Calculated properties

ΔSCF with r2SCAN predicts that (+1, +1)%-strained hexagonal BN with the boron atoms at (0,-1) and (0,0) and the nitrogen atoms at (0,-1) and (0,1) replaced by carbon has an E$_{triplet}$ − E$_{GS}$ of 1.08 eV.